Simulation summary

Within r²SCAN+rVV10 with HSE06 band edges, P63/mmc Sr(0001) on R-3 Zn2SiO4(21-31) (remark: this method failed a lab check: a barrier's change between two metals on one substrate) is found to have an electron Schottky barrier of 0.465 eV and a hole Schottky barrier of 4.39 eV.